{"formula": "PrBi", "sg": "Fm-3m", "xc": "r²SCAN", "density [g/cm³]": 8.24, "energy above competing phases [meV/atom]": -254, "states at Fermi level [per eV per atom]": 0.12}
{"formula": "Ge2AsTe4", "sg": "C2/m", "xc": "r2SCAN+rVV10", "density [g/cm³]": 6.19, "energy above competing phases [meV/atom]": 80, "cohesive energy [eV/atom]": 2.97, "states at Fermi level [per eV per atom]": 0.32}
{"formula": "monoclinic Hf₆N₅H", "sg": "C2/m", "case": "spin-unpolarized", "xc": "r²SCAN", "density [g/cm³]": 13.67, "cohesive energy [eV/atom]": 6.98, "states at Fermi level [per eV per atom]": 0.331}
{"formula": "orthorhombic Ca₅Sn₂As₆", "sg": "Pbam", "xc": "r2SCAN+rVV10", "density [g/cm³]": 4.46, "energy above competing phases [meV/atom]": -16, "cohesive energy [eV/atom]": 3.85}
{"formula": "FeCo7", "sg": "P-6m2", "xc": "r²SCAN", "density [g/cm³]": 8.99, "energy above competing phases [meV/atom]": 103, "cohesive energy [eV/atom]": 4.67, "states at Fermi level [per eV per atom]": 0.90}
{"formula": "Sr2ZnGe2O7", "sg": "P-421m", "xc": "r²SCAN", "density [g/cm³]": 4.67, "energy above competing phases [meV/atom]": -19, "cohesive energy [eV/atom]": 5.12}
{"formula": "monoclinic Ta₁₁WSi₂₄", "sg": "C2", "xc": "r²SCAN", "density [g/cm³]": 9.18, "energy above competing phases [meV/atom]": 8, "cohesive energy [eV/atom]": 6.20, "states at Fermi level [per eV per atom]": 0.33}
{"formula": "InN", "sg": "F-43m", "xc": "r²SCAN", "density [g/cm³]": 6.85, "energy above competing phases [meV/atom]": 13, "cohesive energy [eV/atom]": 3.68, "lab value": "density = 6.97 g/cm³ (cubic, X-ray); InN (P63mc): cohesive energy = 175.2 kcal/mol"}
{"formula": "orthorhombic Ca₂Pd₃", "sg": "Immm", "xc": "r²SCAN", "density [g/cm³]": 6.33, "energy above competing phases [meV/atom]": 7, "cohesive energy [eV/atom]": 3.98, "states at Fermi level [per eV per atom]": 0.31}
{"formula": "rhombohedral Ta₄Nb₂Fe₇", "sg": "R3̄m", "xc": "r²SCAN", "density [g/cm³]": 11.57, "energy above competing phases [meV/atom]": 3, "cohesive energy [eV/atom]": 6.02, "states at Fermi level [per eV per atom]": 0.79}
{"formula": "orthorhombic La₃Si", "sg": "Pnma", "xc": "GGA-PBEsol", "density [g/cm³]": 6.24, "energy above competing phases [meV/atom]": 24, "states at Fermi level [per eV per atom]": 1.12}
{"formula": "orthorhombic calcium chloride (CaCl₂)", "sg": "Pbca", "xc": "r²SCAN", "density [g/cm³]": 2.45, "energy above competing phases [meV/atom]": 6, "cohesive energy [eV/atom]": 4.29, "lab value": "CaCl2 (Pnnm): density = 2.15 g/cm³ (given as specific gravity), cohesive energy = 4.23 eV per atom"}